Relaxed structures from a DFT study of these cases:
- tricarbonyl(trimethylenemethane)ruthenium adsorbed on a full inhibitor layer of 2,2,6,6-tetramethyl-3,5-heptanedione (enol) (bound by Hthd → C11H19O2* + ½ H2; 1.7 per nm²) on bare TiN(100)
- the reaction Ru(tmm)(CO)3 → Ru(tmm)(CO)2* + CO* (Ru(tmm)(CO)3 = tricarbonyl(trimethylenemethane)ruthenium) at a full inhibitor layer of 2,2,6,6-tetramethyl-3,5-heptanedione (enol) (bound by Hthd → C11H19O2* + ½ H2; 1.7 per nm²) on bare TiN(100)
- the reaction [C11H19O2]* + Ru(tmm)(CO)3 → [C11H19O2]Ru(tmm)(CO)2* + CO (Ru(tmm)(CO)3 = tricarbonyl(trimethylenemethane)ruthenium) at a full inhibitor layer of 2,2,6,6-tetramethyl-3,5-heptanedione (enol) (bound by Hthd → C11H19O2* + ½ H2; 1.7 per nm²) on bare TiN(100)
- tricarbonyl(trimethylenemethane)ruthenium adsorbed on a full inhibitor layer of 2,2,6,6-tetramethyl-3,5-heptanedione (enol) (bound by Hthd → C11H19O2* + ½ H2; 1.7 per nm²), less one molecule per cell, on bare TiN(100)
- the reaction [C11H19O2]* + Ru(tmm)(CO)3 → [C11H19O2]Ru(tmm)(CO)2* + CO (Ru(tmm)(CO)3 = tricarbonyl(trimethylenemethane)ruthenium) at a full inhibitor layer of 2,2,6,6-tetramethyl-3,5-heptanedione (enol) (bound by Hthd → C11H19O2* + ½ H2; 1.7 per nm²), less one molecule per cell, on bare TiN(100)

They can include metastable forms and reference structures, such as a clean host or a free molecule. Learned potentials proposed many of the starting structures, and made any amorphous part.

A slab (C29H44N80O7RuTi80), relaxed in r2SCAN+rVV10 with the first 80 atoms held:
241
Lattice="13.3585 0 0 0 13.3585 0 0 0 25" pbc="T T F"
N 0 0 6
N 6.679 0 6
Ti 4.676 0.668 6
Ti 11.355 0.668 6
N 2.672 1.336 6
N 9.351 1.336 6
Ti 0.668 2.004 6
Ti 7.347 2.004 6
N 5.343 2.672 6
N 12.023 2.672 6
Ti 3.34 3.34 6
Ti 10.019 3.34 6
N 1.336 4.008 6
N 8.015 4.008 6
Ti 6.011 4.676 6
Ti 12.691 4.676 6
N 4.008 5.343 6
N 10.687 5.343 6
Ti 2.004 6.011 6
Ti 8.683 6.011 6
N 0 6.679 6
N 6.679 6.679 6
Ti 4.676 7.347 6
Ti 11.355 7.347 6
N 2.672 8.015 6
N 9.351 8.015 6
Ti 0.668 8.683 6
Ti 7.347 8.683 6
N 5.343 9.351 6
N 12.023 9.351 6
Ti 3.34 10.019 6
Ti 10.019 10.019 6
N 1.336 10.687 6
N 8.015 10.687 6
Ti 6.011 11.355 6
Ti 12.691 11.355 6
N 4.008 12.023 6
N 10.687 12.023 6
Ti 2.004 12.691 6
Ti 8.683 12.691 6
Ti 0 0 8.112
Ti 6.679 0 8.112
N 4.676 0.668 8.112
N 11.355 0.668 8.112
Ti 2.672 1.336 8.112
Ti 9.351 1.336 8.112
N 0.668 2.004 8.112
N 7.347 2.004 8.112
Ti 5.343 2.672 8.112
Ti 12.023 2.672 8.112
N 3.34 3.34 8.112
N 10.019 3.34 8.112
Ti 1.336 4.008 8.112
Ti 8.015 4.008 8.112
N 6.011 4.676 8.112
N 12.691 4.676 8.112
Ti 4.008 5.343 8.112
Ti 10.687 5.343 8.112
N 2.004 6.011 8.112
N 8.683 6.011 8.112
Ti 0 6.679 8.112
Ti 6.679 6.679 8.112
N 4.676 7.347 8.112
N 11.355 7.347 8.112
Ti 2.672 8.015 8.112
Ti 9.351 8.015 8.112
N 0.668 8.683 8.112
N 7.347 8.683 8.112
Ti 5.343 9.351 8.112
Ti 12.023 9.351 8.112
N 3.34 10.019 8.112
N 10.019 10.019 8.112
Ti 1.336 10.687 8.112
Ti 8.015 10.687 8.112
N 6.011 11.355 8.112
N 12.691 11.355 8.112
Ti 4.008 12.023 8.112
Ti 10.687 12.023 8.112
N 2.004 12.691 8.112
N 8.683 12.691 8.112
Ti 4.679 0.668 10.214
Ti 11.381 0.683 10.23
N 2.668 1.342 10.234
N 9.356 1.334 10.237
Ti 0.643 1.99 10.228
Ti 7.344 2.005 10.221
N 5.342 2.681 10.234
Ti 3.336 3.349 10.231
Ti 10.037 3.326 10.216
N 8.02 4.01 10.241
Ti 6.012 4.704 10.21
Ti 12.702 4.676 10.245
N 10.689 5.345 10.245
Ti 8.669 6.03 10.22
Ti 4.68 7.35 10.241
Ti 11.377 7.359 10.237
N 2.67 8.016 10.218
Ti 7.334 8.658 10.228
N 5.342 9.35 10.246
Ti 3.338 9.987 10.248
Ti 10.028 9.987 10.223
N 1.333 10.683 10.245
N 8.019 10.678 10.24
Ti 6.01 11.346 10.217
Ti 12.685 11.355 10.236
N 4.002 12.017 10.235
N 10.687 12.021 10.242
Ti 1.989 12.704 10.21
Ti 8.689 12.693 10.223
N 6.681 13.355 10.234
N 12.026 2.678 10.267
N 1.339 4.013 10.252
N 4.001 5.351 10.259
Ti 2.001 6.05 10.256
N 0.001 6.675 10.284
N 6.677 6.678 10.259
N 9.354 8.009 10.252
Ti 0.656 8.662 10.252
N 12.023 9.354 10.266
N -0.001 13.354 10.266
Ti 6.679 0 12.227
Ti 2.682 1.339 12.228
Ti 9.338 1.336 12.23
Ti 5.346 2.662 12.221
Ti 1.336 4.02 12.248
Ti 8 4.017 12.234
Ti 10.694 5.326 12.228
Ti 1.327 10.707 12.229
Ti 8.012 10.694 12.222
Ti 4.016 12.022 12.22
Ti 10.685 12.017 12.236
N 11.334 0.647 12.32
N 0.69 2.021 12.321
N 9.999 3.343 12.328
N 6.014 4.658 12.305
Ti 4.039 5.342 12.293
N 8.692 5.988 12.306
N 11.341 7.33 12.327
N 4.679 7.351 12.312
Ti 2.67 8.021 12.32
Ti 9.348 8.003 12.316
N 0.654 8.704 12.32
N 7.352 8.691 12.327
Ti 5.345 9.366 12.307
N 9.995 10.025 12.329
N 3.345 10.059 12.35
N 12.69 11.359 12.35
N 2.026 12.688 12.32
Ti 0.006 0.007 12.423
N 4.68 0.668 12.375
N 7.345 2.004 12.382
Ti 12.021 2.652 12.425
N 3.346 3.336 12.377
N 12.689 4.675 12.363
N 2.013 5.992 12.369
Ti 12.022 9.354 12.43
N 6.016 11.367 12.367
N 8.679 12.688 12.382
Ti 6.665 6.669 12.454
Ti 13.349 6.688 12.474
O 0.161 0.132 14.379
O 11.917 2.471 14.364
H 4.386 4.462 14.441
C 2.513 8.48 14.419
O 11.968 9.335 14.392
H 2.852 0.727 14.546
O 13.347 6.778 14.461
O 9.196 7.721 14.54
O 5.397 9.246 14.567
H 9.265 1.832 14.704
H 6.651 3.599 14.734
H 9.784 4.11 14.822
C 8.18 7.196 14.892
C 5.812 8.183 14.894
H 9.603 10.473 14.877
H 1.936 11.852 14.867
H 10.935 11.654 14.95
H 1.64 4.968 15.095
C 4.587 5.237 15.189
Ru 6.505 6.525 15.181
H 0.056 4.23 15.37
O 2.35 8.974 15.433
C 10.25 11.038 15.549
C 0.316 0.523 15.578
C 2.693 1.06 15.579
H 2.394 2.11 15.583
C 11.785 2.122 15.58
C 6.781 4.289 15.567
H 3.702 5.731 15.565
C 11.849 9.096 15.63
H 11.206 4.665 15.694
C 13.181 6.958 15.711
C 9.393 1.741 15.789
C 10.276 4.104 15.797
C 0.908 4.702 15.863
C 2.024 12.048 15.938
H 9.599 0.697 16.032
H 3.655 0.967 16.089
C 5.603 4.876 16.146
C 1.644 0.141 16.241
C 12.721 1.315 16.237
H 8.445 2.03 16.247
H 7.6 4.059 16.235
H 9.634 11.708 16.151
H 3.059 11.86 16.234
C 10.535 2.659 16.268
C 12.455 8.012 16.276
H 1.366 3.973 16.534
H 9.632 4.641 16.494
C 11.034 10.099 16.468
H 1.393 11.338 16.472
H 2.482 6.854 16.564
C 0.491 5.941 16.659
H 12.662 11.523 16.669
H 9.377 8.724 16.833
H 12.732 1.334 17.316
C 5.79 5.72 17.259
C 1.736 6.575 17.303
C 12.002 10.941 17.313
H 12.35 7.986 17.35
C 10.049 9.373 17.395
H 11.921 5.268 17.468
H 4.957 6.293 17.646
C 1.651 0.376 17.749
C 10.6 2.576 17.793
C 12.916 5.539 17.811
H 6.623 5.547 17.928
H 1.473 7.472 17.866
H 9.448 10.111 17.932
H 11.434 11.642 17.931
H 1.493 1.428 17.997
H 2.191 5.855 17.987
H 12.611 10.318 17.97
H 10.69 1.541 18.13
H 10.564 8.765 18.139
H 2.619 0.08 18.158
H 9.681 2.984 18.217
H 11.439 3.143 18.197
H 0.881 13.14 18.246
H 13.349 4.682 18.335
H 12.811 6.343 18.542

A slab (C29H44N80O7RuTi80), relaxed in r2SCAN+rVV10 with the first 80 atoms held:
241
Lattice="13.3585 0 0 0 13.3585 0 0 0 25" pbc="T T F"
N 0 0 6
N 6.679 0 6
Ti 4.676 0.668 6
Ti 11.355 0.668 6
N 2.672 1.336 6
N 9.351 1.336 6
Ti 0.668 2.004 6
Ti 7.347 2.004 6
N 5.343 2.672 6
N 12.023 2.672 6
Ti 3.34 3.34 6
Ti 10.019 3.34 6
N 1.336 4.008 6
N 8.015 4.008 6
Ti 6.011 4.676 6
Ti 12.691 4.676 6
N 4.008 5.343 6
N 10.687 5.343 6
Ti 2.004 6.011 6
Ti 8.683 6.011 6
N 0 6.679 6
N 6.679 6.679 6
Ti 4.676 7.347 6
Ti 11.355 7.347 6
N 2.672 8.015 6
N 9.351 8.015 6
Ti 0.668 8.683 6
Ti 7.347 8.683 6
N 5.343 9.351 6
N 12.023 9.351 6
Ti 3.34 10.019 6
Ti 10.019 10.019 6
N 1.336 10.687 6
N 8.015 10.687 6
Ti 6.011 11.355 6
Ti 12.691 11.355 6
N 4.008 12.023 6
N 10.687 12.023 6
Ti 2.004 12.691 6
Ti 8.683 12.691 6
Ti 0 0 8.112
Ti 6.679 0 8.112
N 4.676 0.668 8.112
N 11.355 0.668 8.112
Ti 2.672 1.336 8.112
Ti 9.351 1.336 8.112
N 0.668 2.004 8.112
N 7.347 2.004 8.112
Ti 5.343 2.672 8.112
Ti 12.023 2.672 8.112
N 3.34 3.34 8.112
N 10.019 3.34 8.112
Ti 1.336 4.008 8.112
Ti 8.015 4.008 8.112
N 6.011 4.676 8.112
N 12.691 4.676 8.112
Ti 4.008 5.343 8.112
Ti 10.687 5.343 8.112
N 2.004 6.011 8.112
N 8.683 6.011 8.112
Ti 0 6.679 8.112
Ti 6.679 6.679 8.112
N 4.676 7.347 8.112
N 11.355 7.347 8.112
Ti 2.672 8.015 8.112
Ti 9.351 8.015 8.112
N 0.668 8.683 8.112
N 7.347 8.683 8.112
Ti 5.343 9.351 8.112
Ti 12.023 9.351 8.112
N 3.34 10.019 8.112
N 10.019 10.019 8.112
Ti 1.336 10.687 8.112
Ti 8.015 10.687 8.112
N 6.011 11.355 8.112
N 12.691 11.355 8.112
Ti 4.008 12.023 8.112
Ti 10.687 12.023 8.112
N 2.004 12.691 8.112
N 8.683 12.691 8.112
Ti 4.679 0.668 10.214
Ti 11.38 0.682 10.229
N 2.668 1.343 10.234
N 9.356 1.334 10.236
Ti 0.643 1.99 10.228
Ti 7.344 2.005 10.221
N 5.342 2.681 10.234
Ti 3.336 3.349 10.231
Ti 10.037 3.327 10.216
N 8.02 4.011 10.24
Ti 6.012 4.705 10.21
Ti 12.701 4.676 10.244
N 10.689 5.345 10.245
Ti 8.669 6.03 10.22
Ti 4.68 7.35 10.241
Ti 11.377 7.359 10.237
N 2.671 8.016 10.218
Ti 7.335 8.659 10.229
N 5.342 9.35 10.246
Ti 3.338 9.987 10.248
Ti 10.028 9.987 10.224
N 1.334 10.683 10.245
N 8.019 10.679 10.24
Ti 6.011 11.346 10.217
Ti 12.685 11.355 10.237
N 4.002 12.018 10.235
N 10.687 12.02 10.243
Ti 1.988 12.705 10.21
Ti 8.689 12.693 10.224
N 6.681 13.355 10.234
N 12.025 2.677 10.266
N 1.339 4.014 10.251
N 4.001 5.351 10.259
Ti 2.001 6.051 10.256
N 0.001 6.675 10.284
N 6.677 6.679 10.259
N 9.354 8.01 10.253
Ti 0.656 8.662 10.251
N 12.023 9.354 10.266
N -0.001 13.354 10.266
Ti 6.679 0.001 12.227
Ti 2.683 1.34 12.228
Ti 9.337 1.336 12.229
Ti 5.346 2.663 12.221
Ti 1.336 4.02 12.248
Ti 8 4.017 12.233
Ti 10.695 5.327 12.228
Ti 1.327 10.706 12.229
Ti 8.012 10.695 12.223
Ti 4.016 12.023 12.22
Ti 10.686 12.018 12.238
N 11.335 0.647 12.321
N 0.69 2.021 12.32
N 9.999 3.343 12.327
N 6.014 4.658 12.304
Ti 4.039 5.342 12.292
N 8.691 5.988 12.306
N 11.341 7.33 12.328
N 4.679 7.352 12.312
Ti 2.67 8.021 12.319
Ti 9.348 8.003 12.317
N 0.654 8.703 12.318
N 7.353 8.691 12.327
Ti 5.346 9.367 12.307
N 9.995 10.025 12.33
N 3.345 10.059 12.349
N 12.69 11.359 12.349
N 2.025 12.689 12.321
Ti 0.007 0.006 12.423
N 4.68 0.668 12.375
N 7.344 2.005 12.381
Ti 12.02 2.652 12.423
N 3.346 3.336 12.377
N 12.689 4.675 12.362
N 2.013 5.992 12.369
Ti 12.022 9.352 12.429
N 6.017 11.367 12.367
N 8.679 12.689 12.383
Ti 6.665 6.67 12.455
Ti 13.349 6.688 12.474
O 0.157 0.131 14.381
O 11.92 2.476 14.36
H 4.373 4.475 14.442
C 2.521 8.48 14.421
O 11.973 9.333 14.39
H 2.835 0.764 14.55
O 13.346 6.776 14.464
O 9.197 7.719 14.545
O 5.401 9.258 14.565
H 9.25 1.878 14.678
H 6.638 3.606 14.736
H 9.782 4.122 14.814
C 8.178 7.2 14.897
C 5.812 8.193 14.897
H 9.617 10.494 14.884
H 10.974 11.649 14.93
H 1.963 11.869 14.863
H 1.644 4.994 15.084
C 4.578 5.251 15.187
Ru 6.5 6.534 15.184
H 0.088 4.213 15.402
O 2.365 8.971 15.436
C 10.282 11.055 15.542
C 0.312 0.526 15.58
C 2.686 1.073 15.591
H 2.391 2.124 15.621
C 11.781 2.126 15.576
C 6.768 4.296 15.569
H 3.695 5.751 15.56
C 11.864 9.102 15.631
H 11.209 4.667 15.681
C 13.191 6.962 15.714
C 9.384 1.754 15.759
C 10.276 4.111 15.787
C 0.937 4.715 15.871
C 2.028 12.057 15.938
H 9.593 0.704 15.973
H 3.652 0.966 16.091
C 5.592 4.887 16.146
H 9.686 11.746 16.142
C 1.639 0.147 16.245
C 12.713 1.316 16.236
H 8.438 2.029 16.23
H 7.585 4.062 16.239
C 10.527 2.663 16.255
C 12.473 8.022 16.28
H 3.057 11.87 16.253
H 1.432 4.007 16.539
H 9.636 4.651 16.486
C 11.056 10.113 16.466
H 1.389 11.34 16.453
H 2.496 6.861 16.6
C 0.502 5.948 16.665
H 12.688 11.532 16.662
H 9.376 8.767 16.831
H 12.72 1.334 17.314
C 5.781 5.732 17.259
C 1.733 6.594 17.325
C 12.03 10.951 17.308
H 12.376 8.002 17.355
C 10.064 9.397 17.393
H 11.931 5.252 17.454
H 4.949 6.307 17.644
C 1.639 0.378 17.755
C 10.581 2.572 17.779
C 12.92 5.534 17.807
H 6.611 5.552 17.93
H 1.457 7.499 17.868
H 9.48 10.143 17.938
H 11.466 11.653 17.929
H 1.482 1.43 18.003
H 2.172 5.884 18.031
H 12.641 10.326 17.962
H 10.666 1.535 18.112
H 10.572 8.775 18.13
H 2.605 0.079 18.167
H 9.659 2.979 18.2
H 11.418 3.136 18.192
H 0.866 13.143 18.247
H 13.357 4.68 18.333
H 12.799 6.335 18.538
